Computed values

Calculations on Hf<sub>3</sub>SiO<sub>8</sub> (space group P-43m) with DFT-r2SCAN yield a theoretical width of the largest electronic gap close to E<sub>F</sub> of 4.809 eV and a theoretical E<sub>gap</sub> (HOMO-LUMO) of 4.809 eV. With DFT-PBEsol, we obtain for the (100) facet of CrRu<sub>2</sub> (space group Pnma) (5.1 Å thin film) a workfunction of 4.74 eV. With DFT-HSE06, we obtain for the neutral silicon vacancy (V<sub>Si</sub>) (4-fold site) in YPtSi<sub>2</sub> (space group P2<sub>1</sub>/m) (32-atom supercell, referenced to the pure elements) (remark: doubtful: it includes the strain energy of another functional's geometry) an energy of formation of 1.61 eV. With DFT-HSE06, we obtain for the (100) facet of La<sub>3</sub>Ni<sub>7</sub>Cu<sub>2</sub> (space group C2/m) (12.3 Å thin film) a workfunction of 3.28 eV.